Calculated properties

## Sn$_3$Ge$_2$Te$_{10}$ [P-3m1, trigonal]
HSE06 results
calculated band gap: 0.00 eV

## copper(I) tetracyanoborate (CuBC$_4$N$_4$) [P-43m, cubic], uniaxial strain ε = -3% along [001]
GGA-PBEsol results
remark: without LO-TO splitting
highest phonon wavenumber at q = 0 (without LO–TO splitting): 2267 cm-1

## Ga$_2$B$_4$As$_3$Sb$_3$ [P3m1, trigonal], (0001) plane strained biaxially by -1%
M08-SO results
calculated band gap: 2.84 eV

## Mg$_3$STe$_2$ [P-3m1, trigonal], (10-10) plane strained biaxially by -1%
HSE06 results
lowest zone-center optical phonon frequency (negative if imaginary): 67.60 cm-1

## ScTiNi$_4$Al$_2$ [P4/mmm, tetragonal]
r²SCAN results
lowest zone-center optical phonon frequency (negative if imaginary): 119.5 cm-1

## BaCa$_2$Al [P4/mmm, tetragonal], at the lattice parameters of BaCa$_2$Mg
r²SCAN results
basal-plane ρ$_e$-ph at room temperature: 52.48 μΩ·cm
c-axis electron-phonon resistivity at room temperature: 48.54 μΩ·cm
electron-phonon coupling parameter: 0.507
electronic mean free path at room temperature: 3.812 nm

## GaB4As4Sb [Imm2]
HISS results
calculated smallest valence-to-conduction band gap at the same k-point: 0.980 eV
harmonic average of the effective mass of holes over crystal directions: 0.234 m₀

## Ag2CoSiO4 [I-42m]
HSE06 results
maximum local spin moment: 2.629 μB